At the ωB97X-D3(BJ) level, the formation of Ir(N(CH3)2)(CO)4 and SiH4 from IrH(CO)4 and SiH3N(CH3)2 by gas-phase ligand exchange shows a d(Ir-H) for the reacting bond of reactant 1 of 1.62 Å, a Mayer bond order in reactant 1 of the Ir–H bond involved in the reaction of 0.76, a Hirshfeld atomic charge on iridium in reactant 1 of -0.02 e, a reacting Si-N bond distance in reactant 2 of 1.72 Å, a Mayer bond order of the reacting Si-N bond in the second reactant of 1.11 and a charge on the silicon centre in the second reactant by Hirshfeld partitioning of 0.34 e.